Calculated properties

Compound & System & Functional & Remark & ⁶⁷Zn quadrupole coupling C_Q (eQV_zz/h) [MHz] \\
\hline
low-density a-InGaZnO$_4$ model with ρ = 5.24 g·cm⁻³ & Zn atom (bonded to 4 O; 3.09 Å from the defect) at an O vacancy holding one H (charge +1; as H on metal; the missing O was bonded to 2 Ga and 1 Zn; nearest metals Ga at 1.8 Å, Zn at 2.0 Å, Ga at 2.7 Å, Zn at 3.1 Å and Zn at 3.6 Å) & HSE06 on r²SCAN geometries & such values missed their lab check; a learned potential made the glass & 40.0 \\